Calculated properties

Task: estimate the r2SCAN+U shifted to the HSE06 gap result for ZnMnSnO4 (P4122).
Answer: refractive index at 589 nm (E ⊥ c) 2.03 and refractive index along the c axis at 589 nm 2.04

Q: What does r2SCAN shifted to the HSE06 gap give for CaRuB2O6 (R-3)?
A: The refractive index at 589 nm (E ⊥ c) is 2.27 and the refractive index along the c axis at 589 nm is 2.01.

Q: What does r2SCAN+U shifted to the HSE06 gap give for Fe3Sr5F19 (Cc)?
A: The refractive index at 3° from [001] at a wavelength of 589 nm is 1.52, the b-axis refractive index at 589 nm is 1.54 and the refractive index at 589 nm nearly normal to the bc plane is 1.54.

Q: What does r2SCAN+U shifted to the HSE06 gap give for PbMnSe2O8 (R32)?
A: The refractive index at 589 nm (E ⊥ c) is 1.97 and the refractive index along the c axis at 589 nm is 1.94.

Task: estimate the r2SCAN+rVV10 shifted to the HSE06 gap result for CsTl2PuI6 (P1).
Answer: refractive index at 38° from [001] at a wavelength of 589 nm 2.01, index of refraction at 589 nm along a principal axis tilted 45° from b 2.02 and n (λ = 589 nm, E at 31° to a) 2.02

Q: What does r2SCAN+rVV10 shifted to the HSE06 gap give for C7H10CuO10 (P-1)?
A: The refractive index at 47° from [001] at a wavelength of 589 nm is 1.47, the n (λ = 589 nm, E at 38° to a) is 1.72 and the index of refraction at 589 nm along a principal axis tilted 7° from b is 1.84.

Q: What does r2SCAN+rVV10 shifted to the HSE06 gap give for Sr4N2Cl5 (Immm)?
A: The real part of the refractive index for E ∥ a at 589 nm is 2.15, the b-axis refractive index at 589 nm is 1.81 and the refractive index along the c axis at 589 nm is 1.96.

Task: estimate the r2SCAN+rVV10 shifted to the HSE06 gap result for ZnHgTe2 (R3m).
Answer: refractive index at 589 nm (E ⊥ c) 3.42 and refractive index along the c axis at 589 nm 3.56

Q: What does r2SCAN shifted to the HSE06 gap + SOC give for YPbNaF6 (P42nm)?
A: The refractive index at 589 nm (E ⊥ c) is 1.55 and the refractive index along the c axis at 589 nm is 1.58.

Task: estimate the r2SCAN+U shifted to the HSE06 gap result for TaMnRa2O6 (I4/mmm).
Answer: refractive index at 589 nm (E ⊥ c) 2.28 and refractive index along the c axis at 589 nm 2.10

Task: estimate the r2SCAN+U shifted to the HSE06 gap result for WCoSr2O6 (P-1).
Answer: refractive index at 35° from [001] at a wavelength of 589 nm 2.23, n (λ = 589 nm, E at 23° to a) 2.23 and index of refraction at 589 nm along a principal axis tilted 60° from b 2.24

Q: What does r2SCAN shifted to the HSE06 gap give for SrCm2O4 (Cmcm)?
A: The real part of the refractive index for E ∥ a at 589 nm is 2.17, the b-axis refractive index at 589 nm is 2.12 and the refractive index along the c axis at 589 nm is 2.05.